Computed values

monoclinic CsNa<sub>2</sub>TlCl<sub>4</sub> (P2/m) / HSE06 / V/N 30 Å3/atom